First-principles data

| compound | symmetry | system | experimental value | theory | result |
|---|---|---|---|---|---|
| Fe3Al | Fm-3m | - | ordered moment = 2.14 μB (for Fe, Fe I site) | DFT (LDA) | density of states within about 0.2 eV of the Fermi level 0.977 states/eV per atom; mean Fermi velocity 2.242 10⁵ m/s; spin polarisation near the Fermi level -32.86 %; largest spin moment on one atom 2.289 μB |
| C16 Al2Cu | - | - | - | DFT (LDA) | density of states within about 0.2 eV of the Fermi level 0.334 states/eV per atom |
| CsMn2P2 | I4/mmm | (101) surface, 7.3 Å film | - | DFT (PBEsol) | density of states within about 0.2 eV of the Fermi level 0.452 states/eV per atom; spin polarisation near the Fermi level -52.26 %; largest spin moment on one atom 2.936 μB |
| ZrN (zirconium mononitride) | P63/mmc | (10-10)-oriented surface, t_film = 8.2 Å | - | DFT (PBEsol) | density of states within about 0.2 eV of the Fermi level 0.378 states/eV per atom |